First-principles data

[r2SCAN+rVV10] polar orthorhombic (Pca21) Hf0.5Zr0.5O2 with Co on 3.12% of the cation sites and compensating vacancies on 1.56% of the O sites, stress-free, one quasi-random Zr16Hf15CoO63 cell (remark: not checked against measurements): bulk modulus (Voigt–Reuss–Hill average) = 213 GPa, shear modulus (Voigt–Reuss–Hill average) = 107 GPa
[HSE06] polar Pca2₁ Hf₀.₅Zr₀.₅O₂ containing Er on 6.25% of cation sites together with compensating O-site vacancies on 1.56% of O sites, cell and ions relaxed to zero stress, single Hf₁₅Zr₁₅Er₂O₆₃ SQS cell (remark: not checked against measurements): bulk modulus (Voigt–Reuss–Hill average) = 209 GPa, shear modulus (Voigt–Reuss–Hill average) = 104 GPa
[PBEsol] vacancy-compensated Al-doped Pca2₁ ZrO₂ (Al on 12.5% of cation sites, vacancies on 3.12% of O sites) with the dopants filling adjacent cation planes normal to b in turn, Zr₂₈Al₄O₆₂ supercell, cell shape and volume relaxed to zero stress (remark: not checked against measurements; the polar phase is strongly distorted): bulk modulus (Voigt–Reuss–Hill average) = 189 GPa, shear modulus (Voigt–Reuss–Hill average) = 74 GPa
[PBEsol] polar orthorhombic (Pca21) ZrO2 with Ba on 6.25% of the cation sites and W on 6.25% of the cation sites, stress-free, one quasi-random Zr28Ba2W2O64 cell (remark: not checked against measurements; uncertain, as one strain is very soft): bulk modulus (Voigt–Reuss–Hill average) = 151 GPa, shear modulus (Voigt–Reuss–Hill average) = 75 GPa
[LDA] ZrO₂ (polar orthorhombic, No. 29) doped with Sc on 12.5% of cation sites and F on 6.25% of anion sites, cell and ions relaxed to zero stress, single Zr₂₈Sc₄O₆₀F₄ SQS cell (remark: not checked against measurements): bulk modulus (Voigt–Reuss–Hill average) = 217 GPa, shear modulus (Voigt–Reuss–Hill average) = 105 GPa
[PBEsol] polar orthorhombic (Pca21) Hf0.5Zr0.5O2 with La on 12.5% of the cation sites, Ce on 6.25% of the cation sites and compensating vacancies on 3.12% of the O sites, stress-free, one quasi-random Hf13Zr13La4Ce2O62 cell (remark: not checked against measurements; the polar phase is strongly distorted): bulk modulus (Voigt–Reuss–Hill average) = 198 GPa, shear modulus (Voigt–Reuss–Hill average) = 84 GPa
[LDA] polar orthorhombic (Pca21) ZrO2 with Sr on 6.25% of the cation sites and compensating vacancies on 3.12% of the O sites, with the dopants filling adjacent cation planes in turn, normal to the polar phase's c axis, stress-free, Zr30Sr2O62 cell (remark: not checked against measurements): bulk modulus (Voigt–Reuss–Hill average) = 216 GPa, shear modulus (Voigt–Reuss–Hill average) = 90 GPa
[HSE06] In- and Ta-codoped o-HfO₂ (Pca2₁), In at 6.25% and Ta at 6.25% of the cation sublattice, cell and ions relaxed to zero stress, single Hf₂₈In₂Ta₂O₆₄ SQS cell (remark: not checked against measurements): bulk modulus (Voigt–Reuss–Hill average) = 210 GPa, shear modulus (Voigt–Reuss–Hill average) = 114 GPa
[r2SCAN+rVV10] Mg- and W-codoped o-Hf₀.₅Zr₀.₅O₂ (Pca2₁), Mg at 3.12% and W at 3.12% of the cation sublattice, cell and ions relaxed to zero stress, single Hf₁₅Zr₁₅MgWO₆₄ SQS cell (remark: not checked against measurements): bulk modulus (Voigt–Reuss–Hill average) = 207 GPa, shear modulus (Voigt–Reuss–Hill average) = 110 GPa
[r2SCAN] Y- and W-codoped o-ZrO₂ (Pca2₁), Y at 12.5% and W at 6.25% of the cation sublattice, cell and ions relaxed to zero stress, single Zr₂₆Y₄W₂O₆₄ SQS cell (remark: not checked against measurements): bulk modulus (Voigt–Reuss–Hill average) = 175 GPa, shear modulus (Voigt–Reuss–Hill average) = 91 GPa
[LDA] Al- and Ta-codoped o-ZrO₂ (Pca2₁), Al at 3.12% and Ta at 3.12% of the cation sublattice, cell and ions relaxed to zero stress, single Zr₃₀AlTaO₆₄ SQS cell (remark: not checked against measurements): bulk modulus (Voigt–Reuss–Hill average) = 218 GPa, shear modulus (Voigt–Reuss–Hill average) = 107 GPa
[r2SCAN+rVV10] tetragonal (P42/nmc) Hf0.5Zr0.5O2 with La on 12.5% of the cation sites and W on 6.25% of the cation sites, stress-free, one quasi-random Hf13Zr13La4W2O64 cell (remark: not checked against measurements; the tetragonal cell is distorted, and is tetragonal only on average): bulk modulus (Voigt–Reuss–Hill average) = 143 GPa, shear modulus (Voigt–Reuss–Hill average) = 58 GPa